Computed values

r²SCAN gives orthorhombic Ta2Sr3O7 [Cmcm] a bulk modulus B of 163 GPa.